r²SCAN with HSE06 band edges run on monoclinic AlV3O9 (space group C2/c), interstitial H (H_{i}) finished: unpaired electrons (charge -1) = 2
r²SCAN+rVV10 with HSE06 band edges run on 1T-SnSe2, N substitutional on Se (N_{Se}) finished: unpaired electrons (charge +1) = 0.00, unpaired electrons (charge 0) = 1, unpaired electrons (charge -1) = 0.00